Simulation summary

formula	symmetry	system	functional	remark	result
GeSb2Se2Te2	-	neutral Te-on-Se antisite defect (3-fold site) in a sheet, 28 atoms/cell	PBEsol	doubtful	E_vac − E_CBM 5.20 eV
SiGe	C2/c	neutral Si vacancy, 32 atoms/cell	r2SCAN	-	average outward displacement of the defect's nearest neighbors -0.390 angstrom; maximum change in position of a host atom 1.120 angstrom
Hf2ZrSe5Te	P3m1	Sb atom occupying a Te lattice site, 1 in every 4 substituted	SevenNet-0 (machine-learned potential)	doubtful: it includes the strain energy of another functional's geometry	substitution energy 1.24 eV
SnGeO4	P2/c	-	HSE06@PBE	-	calculated largest energy gap near the Fermi level 3.487 eV; calculated gap between the highest occupied and lowest unoccupied levels 3.487 eV